DFT results

At the r²SCAN molecular dynamics level, the recoil ejection of F from the surface of hydroxylated m-HfO2 (-111) with 2.3/nm² terminal OH and 2.3/nm² bridging OH, subsequently modified by adding HF (0.8/nm²) (F atom 0.16 Å below the topmost atom, with 1 F-Hf bond to the surface, 8.036 eV recoil along the outward surface normal, 1.31 nm² cell, 0 K, single trajectory) shows a restoring force F acting on the recoiling F atom at 6.12 fs of 2.85 eV/Å, a restoring force F acting on the recoiling F atom at 12.89 fs of 2.25 eV/Å, a restoring force F acting on the recoiling F atom at 19.12 fs of 1.67 eV/Å, a restoring force F acting on the recoiling F atom at 27.3 fs of 1.20 eV/Å, a restoring force F acting on the recoiling F atom at 36.16 fs of 0.85 eV/Å and a restoring force F acting on the recoiling F atom at 43.66 fs of 0.63 eV/Å.